Computed values

| Formula | Space group | Case | Theory | Result |
|---|---|---|---|---|
| trigonal CdHgSeTe | P3m1, no. 156 | -1% uniaxial strain along [0001] | PET-OMAD-S (machine-learned potential) | strain energy Es 0.572 meV per atom; σ_uniaxial (tensile > 0) -0.567 GPa |
| sulphohalite (ClFNa₆O₈S₂) | - | - | PBE+D4 | electron effective mass m* 0.54 mₑ |